First-principles data

Calculations on tetragonal Nb5P4 (#87) with r²SCAN yield an Im ε_inter at ħω = 0.5 eV of 64, an Im ε_inter at ħω = 0.75 eV of 41, an Im ε_inter at ħω = 1 eV of 32, an Im ε_inter at ħω = 1.25 eV of 31, an Im ε_inter at ħω = 1.5 eV of 25 and an Im ε_inter at ħω = 2 eV of 17.
Calculations on tetragonal Ag8Ge (#139) with r²SCAN yield an Im ε_inter at ħω = 0.5 eV of 110, an Im ε_inter at ħω = 0.75 eV of 97, an Im ε_inter at ħω = 1 eV of 52, an Im ε_inter at ħω = 1.25 eV of 32, an Im ε_inter at ħω = 1.5 eV of 17 and an Im ε_inter at ħω = 2 eV of 9.0.
Calculations on orthorhombic PtAu (#65) with r²SCAN yield an Im ε_inter at ħω = 3 eV of 9.0 and an Im ε_inter at ħω = 5 eV of 5.9.
Calculations on tetragonal Ca2Cu2Ag (#127) with r²SCAN yield an Im ε_inter at ħω = 3 eV of 4.1 and an Im ε_inter at ħω = 5 eV of 2.7.
Calculations on MoSi2-type Au2Al (#139) with r²SCAN yield an Im ε_inter at ħω = 3 eV of 14 and an Im ε_inter at ħω = 5 eV of 4.5.
Calculations on YAgZn4 (P6/mmm) with r²SCAN yield an Im ε_inter at ħω = 3 eV of 11 and an Im ε_inter at ħω = 5 eV of 7.2.
Calculations on triclinic WMo2 (#2) with r²SCAN yield an Im ε_inter at ħω = 3 eV of 24 and an Im ε_inter at ħω = 5 eV of 26.
With r2SCAN+rVV10, we obtain for monoclinic La4PtPS2 (#10) an Im ε_inter at ħω = 3 eV of 4.6 and an Im ε_inter at ħω = 5 eV of 6.9.